First-principles data

With r²SCAN+rVV10, we obtain for a neutral Cd atom on Ga's site in clean GaAs(001) β2(2×4) (2.55 nm² simulation cell) (remark: a carrier lies partly on the slab's underside) a mean length of the Cd atom's bonds to the host (in the second atomic layer (a fourfold site)) of 2.67 Å, a mean length of the Cd atom's bonds to the host (in the second atomic layer (a threefold site)) of 2.57 Å, an average Cd bond length to host neighbours, 4th atomic layer of 2.62 angstrom and an average Cd–host bond length for Cd in the sixth atomic layer of 2.59 angstrom.